{"compound": "Rh(100) surface bearing a layer of atomic N", "system": "5.2 N atoms/nm²", "method": "r2SCAN+rVV10 on rescaled rev-vdW-DF2 geometries", "remark": "the same calculation in rev-vdW-DF2 missed its lab check on pure metals", "mean adsorption energy per N atom (N taken from gaseous NH3 minus 3/2 H2, negative if exothermic) [eV]": 0.38}
{"compound": "N-atom adlayer on CoSi(100) (Co/Si-terminated)", "system": "10.3 N atoms/nm²", "method": "BEEF-vdW on rescaled rev-vdW-DF2 geometries", "remark": "the same calculation in rev-vdW-DF2 missed its lab check on pure metals; the clean slab may be magnetic; metastable, as a structure with another adatom moved lies over 1 eV lower", "mean adsorption energy per N atom (N taken from gaseous NH3 minus 3/2 H2, negative if exothermic) [eV]": 1.23}